Computed values

With r²SCAN+rVV10, we obtain for OsKBr6 (C2/c) an average electron effective mass of 2.60 m0.
With r²SCAN+U, we obtain for SrMg14VO16 (Pmmm) an average electron effective mass of 0.36 m0.
Calculations on MnCaF4 (C2/c) with r²SCAN+U yield an average electron effective mass of 0.56 m0.
Calculations on TiAg2BaS4 (I222) with r2SCAN yield an average electron effective mass of 1.10 m0.
With r²SCAN+rVV10, we obtain for Rb2SnAs2 (Ibam) an average electron effective mass of 0.24 m0.
Calculations on K3NO4 (Pnma) with r2SCAN yield an average electron effective mass of 0.59 m0.
Calculations on AgTbTe2 (P-421m) with r²SCAN+rVV10 yield an average electron effective mass of 0.49 m0.
With r²SCAN+rVV10, we obtain for CuSe6F2 (P-1) an average electron effective mass of 2.10 m0.